Computed values

Q: What does rVV10 give for As₂O₃ (space group C2)?
A: The electron band mass is 1.15 m_0.

Q: What does r²SCAN+rVV10+SOC give for Sr2IrGe (space group R3m) (remark: doubtful: it includes the strain energy of another functional's geometry)?
A: The formation enthalpy is -0.51 eV per atom.

Q: What does r2SCAN meta-GGA give for the (100) surface of CdSnO3 (space group Pnma) (11.2 Å film)?
A: The electron affinity is 5.18 eV.

Task: estimate the rVV10 result for Sb substituting for S (Sb_{S}) (next to 1 Nb and 2 Ta) in TaNb₂WS₈ (space group Pmm2) (substituted fraction x = 1/16).
Answer: substitutional energy 2.41 eV

Task: estimate the PBEsol+DMFT result for a neutral native Mg interstitial (Mgᵢ) in MgNi₂O₅ (space group C222₁) (calculated in a cell of 32 atoms).
Answer: max. long-lived d moment (PM state) 1.621 μ_B and largest instantaneous d-shell moment m_inst 1.762 μ_B

Task: estimate the r2SCAN meta-GGA result for a neutral Mg vacancy (site 2 of 3) in Ba2Mg4In3Ga (space group P-4m2) (30-atom cell, from the pure elements).
Answer: defect formation energy 1.43 eV

Q: What does HSE06 hybrid DFT give for As substituting for N (As_{N}) in AgBC₄N₄ (space group P-43m) (substituted fraction x = 1/16)?
A: The substitutional energy is 2.28 eV.

Q: What does DFT-LDA give for a slab model of the (0001) surface of VSn₂ (ca. 7 Å thick)?
A: The work function Φ is 4.41 eV.

Q: What does r2SCAN meta-GGA give for the (100) surface of TiIrAu (space group C2/m) (13.1 Å film)?
A: The mean nearest-neighbour distance is 2.647 Å, the separation of the film's two opposite outermost atomic planes is 11.86 Å and the minimum atomic pair distance r_min is 2.553 Å.

Q: What does HSE06 hybrid DFT give for Ti₆RuFe (100) (space group I4/mmm) (4.2 Å thick film)?
A: The electronic DOS in a window of about ±0.2 eV centered on the Fermi energy is 0.871 states/eV per atom.

Q: What does DFT (PBEsol) give for Ca₆TiO₈ (space group Fm-3m)?
A: The B0 is 114 GPa.

Q: What does MVS give for CsNaTe (space group P4/nmm)?
A: The theoretical smallest direct gap is 3.365 eV.

Q: What does r2SCAN meta-GGA give for BaVNiAs₂ (100) (space group I-4m2) (4.0 Å thick film)?
A: The magnetization M is 0.20 μB/atom.

Task: estimate the r2SCAN meta-GGA result for CaPt₄Ge₂ (space group P4₂/mnm).
Answer: electronic DOS in a window of about ±0.4 eV centered on the Fermi energy 0.395 states/eV per atom

Q: What does r²SCAN+D3(BJ) give for Lu₂ZrO₅ (space group Cmcm)?
A: The mh* (harmonic average over directions) is 1.688 m_0.

Q: What does r2SCAN meta-GGA give for CrFeRh4Ga2 (space group P4/mmm)?
A: The cell length a is 4.258 Å and the lattice parameter c is 5.959 Å.

Q: What does MS-B86bl give for Ta₂NbSi₂ (100) (space group P4/mbm) (6.7 Å thick film) (remark: doubtful: it includes the strain energy of another functional's geometry)?
A: The surface formation energy is 2.58 J m-2.

Task: estimate the PET-OMAD-S (machine-learned potential) result for ordered Ta₂Ga₀.₅Al₀.₅C (space group P-6m2).
Answer: single-crystal elastic constant C44 136.8 GPa, VRH Poisson's ratio 0.250, isotropic aggregate VP 5.215 km/s, transverse acoustic velocity vT in polycrystalline form 3.011 km/s and Debye temperature from elastic constants 412.1 K

Q: What does optPBE-vdW give for ordered CuIn₀.₅Al₀.₅Te₂ (100) (space group I-42m) (15.2 Å thick film)?
A: The electron affinity is 4.02 eV.

Task: estimate the DFT (PBEsol) result for Sc₃SiSe₂ (100) (space group Immm) (7.6 Å thick film).
Answer: work function Φ 3.70 eV

Q: What does DFT (PBEsol) give for neutral antisite Pu on the Pt sublattice (Pu_{Pt}) in C15 PuPt₂ (platinum-rich, 24 atoms/cell)?
A: The defect formation energy is 4.40 eV.

Q: What does r2SCAN meta-GGA give for Zr₃Hf₃GeSi₂ (space group P-62m)?
A: The formation enthalpy is -0.77 eV per atom.

Q: What does r2SCAN meta-GGA give for O substituting for Cl (O_{Cl}) (6-fold site) in ordered TlCl₀.₆Br₀.₄ (space group C2/m) (11.1% O substitution)?
A: The cell length a is 16.42 Å, the lattice parameter b is 4.412 Å, the lattice parameter c is 11.46 Å, the ⟨d⟩ from the doped site to its 6 NNs is 2.783 Å and the volume change per atom is -3.946 %.

Task: estimate the PET-OMat-S (machine-learned potential) result for BaAgGa₃ (space group I4mm) (remark: without LO-TO splitting).
Answer: highest optical phonon frequency at Γ 148 cm-1